First-principles data

We ran DFT-PBEsol on MnS in P63/mmc (at 2 GPa) and found that its computed band-gap energy is 0.0 eV.
When monoclinic GeSi₂N₄ in Pm, no. 6 ((100)-plane biaxial strain: -1%) is calculated with GFN1-xTB (tight binding), the computed band-gap energy is 4.0 eV.